First-principles data

At the HSE06 hybrid DFT level, Al on Ga's site next to interstitial N in wurtzite GaN in P63mc (charge +2, spin 1/2, about C1 symmetry, nucleus: Ga with 4 N at 1.94 to 1.96 Å, 3.95 Å from the atom with the most spin) shows a ⁶⁹Ga quadrupole coupling constant of 6.23 MHz, an EFG asymmetry parameter η of 0.73 and a local spin population from Voronoi analysis of -0.001 electrons.